Simulation summary

MgZrGa6 [P4/mmm], neutral Ga-on-Mg antisite, 32-atom cell, from the pure elements
functional: r²SCAN+rVV10
ΔE_f: 0.89 eV